Simulation summary

| crystal | symmetry | case | functional | remark | planar fault energy [mJ/m²] |
|---|---|---|---|---|---|
| indium phosphide | F-43m, #216 | (111) coherent twin boundary, rotational twin, free-hole concentration 10×10²⁰ cm⁻³ | HSE06 on r2SCAN geometries | not checked against measurements; the cell has little or no gap | 8.3 |
| silicon carbide | F-43m, #216 | (110) APB, after a lateral shift from the ideal structure | HSE06 on r2SCAN geometries | not checked against measurements | 2180 |